Simulation summary

crystal; space group; method; calculated minimum direct band gap [eV]
Ge2Si; I-4m2; rVV10; 0.277